{"formula": "MgCp2 adsorbed on aminated monoclinic HfO2(001), with 3.8 bridging NH2 and 3.8 bridging OH per nm²", "case": "undissociated, 0.95 molecules/nm²", "xc": "RPBE-D3//r2SCAN+rVV10", "remark": "not checked against measurements; partly dissociated, with a bond stretched by over 18%; the surface is metastable, as it has a lower form", "adsorption energy (negative if bound) [eV]": -0.99}
{"formula": "Ti(N(CH3)2)2Cl2 adsorbed on Al-terminated γ-TiAl(110) precovered with 17.5 Al per nm²", "case": "A = 1.37 nm²", "xc": "optB88-vdW//rev-vdW-DF2", "remark": "the same calculation in rev-vdW-DF2 missed its lab check on clean surfaces", "adsorption energy (negative if bound) [eV]": -1.64, "change in adsorption energy from the clean surface (positive if weaker) [eV]": 0.76}
{"formula": "NiCl2 on Ni-terminated δ-Ni2Si(100) (b < a < c setting) with 7.6 CH3 nm⁻² preadsorbed", "case": "A = 1.05 nm²", "xc": "optB88-vdW//rev-vdW-DF2", "remark": "the same calculation in rev-vdW-DF2 missed its lab check on clean surfaces; the search may have missed a lower arrangement of the layer", "adsorption energy (negative if bound) [eV]": -1.50, "change in adsorption energy from the clean surface (positive if weaker) [eV]": 2.29}
{"formula": "Si2Cl6 adsorbate on the Si-terminated (011) surface of IrSi (axis setting b < a < c) precovered with 7.6 Cl atoms per nm²", "case": "A = 1.57 nm²", "xc": "rev-vdW-DF2", "remark": "this method missed its lab check on clean surfaces", "adsorption energy (negative if bound) [eV]": -0.42, "change in adsorption energy from the clean surface (positive if weaker) [eV]": 0.14}
{"formula": "Ru(cymene)(chd) adsorbed on Ru(0001) precovered with 7.5 O per nm²", "case": "1.59 nm² cell, chd: 1,3-cyclohexadiene, cymene: p-cymene", "xc": "RPBE//rev-vdW-DF2", "remark": "the same calculation in rev-vdW-DF2 missed its lab check on clean surfaces; includes a transfer of charge that depends on the cell, and is probably overstated", "adsorption energy (negative if bound) [eV]": 0.06}
{"formula": "SiI3OCH(CH3)2 adsorbed on Si/Ti-terminated Ti5Si3(0001)", "xc": "optB88-vdW//rev-vdW-DF2", "remark": "the same calculation in rev-vdW-DF2 missed its lab check; the program warned about an electronic state; an adsorbate has partly split", "adsorption energy (negative if bound) [eV]": -3.38, "formation energy (against CH4(g), H2O(g), SiH4(g), HI(g) and H2(g)) [eV]": -4.35}
{"formula": "C2H2/m-ZrO2(-111) (clean surface)", "case": "undissociated, 0.75 molecules/nm²", "xc": "ωB97M-V//r2SCAN+rVV10", "adsorption energy (negative if bound) [eV]": -1.06}
{"formula": "H2O2 on GaN(0001) where each top Ga atom carries either NH2 (three in four) or NH3 (one in four)", "case": "undissociated, 0.95 molecules/nm²", "xc": "rev-vdW-DF2//r2SCAN+rVV10", "remark": "not checked against measurements; the slab has an unscreened polarization field", "adsorption energy (negative if bound) [eV]": -0.43}
{"formula": "atomic Cl adsorbed on Al-terminated θ-CuAl2(001) precovered with 6.2 C2H5 per nm²", "case": "1.46 nm² cell", "xc": "rev-vdW-DF2", "remark": "this method missed its lab check on clean surfaces; the surface itself rearranges; the layer has a lower arrangement that the search missed", "adsorption energy (negative if bound) [eV]": -3.34, "change in adsorption energy from the clean surface (positive if weaker) [eV]": 0.56}
{"formula": "RuCp2 adsorbed on Si(100)-(2×1), with one Br on each dimer atom", "case": "undissociated, 0.85 molecules/nm²", "xc": "ωB97M-V//r2SCAN+rVV10", "remark": "not checked against measurements", "adsorption energy (negative if bound) [eV]": -0.69}
{"formula": "ZnEt2 adsorbed on fluorinated rutile GeO2(110), with 5.6 terminal F and 5.6 bridging F per nm²", "case": "undissociated, 0.93 molecules/nm²", "xc": "RPBE-D3//r2SCAN+rVV10", "remark": "not checked against measurements; the gap nearly closes, so it's sensitive to the cell and method; depends on the slab's thickness", "adsorption energy (negative if bound) [eV]": -0.84}
{"formula": "Si3H8 coadsorbed with a pre-existing acetylacetonate adlayer (2.6 acac per nm²) on a Co/Si-terminated CoSi(100) slab", "case": "1.56 nm² cell, acac: acetylacetonate", "xc": "rev-vdW-DF2", "remark": "this method missed its lab check on clean surfaces; an adsorbate has partly split; it may split as it lands", "adsorption energy (negative if bound) [eV]": -1.45}
{"formula": "Ti(N(CH3)2)2Cl2 adsorbed on Al-terminated Al3Ti(110) precovered with 2.9 CH3CH(CH2)CH3 per nm²", "case": "A = 1.4 nm²", "xc": "r2SCAN+rVV10//rev-vdW-DF2", "remark": "the same calculation in rev-vdW-DF2 missed its lab check on clean surfaces; the layer rearranges into a higher form than its reference, and a lower one may exist; the search may have missed a lower arrangement of the layer", "adsorption energy (negative if bound) [eV]": -1.34, "change in adsorption energy from the clean surface (positive if weaker) [eV]": 0.96}
{"formula": "CO adsorbed on AlN(10-10), with one F on each top Al and one H on each top N", "case": "undissociated, 1.08 molecules/nm²", "xc": "HSE06-D3//r2SCAN+rVV10", "remark": "not checked against measurements", "adsorption energy (negative if bound) [eV]": -0.28}
{"formula": "TaF4 adsorbed on Si-terminated TaSi2(10-12) with 15.7 × 10¹⁴ atoms/cm² of predeposited Si", "case": "A = 1.53 nm²", "xc": "RPBE//rev-vdW-DF2", "remark": "the same calculation in rev-vdW-DF2 missed its lab check on clean surfaces; the surface itself rearranges; the layer rearranges into a lower form than its reference; the layer is metastable", "adsorption energy (negative if bound) [eV]": -1.18}
{"formula": "CH3CH2I* on Rh(111) at an acac precoverage of 1.9 nm⁻²", "case": "1.57 nm² cell, acac: acetylacetonate", "xc": "RPBE//rev-vdW-DF2", "remark": "the same calculation in rev-vdW-DF2 missed its lab check on clean surfaces", "adsorption energy (negative if bound) [eV]": 0.22}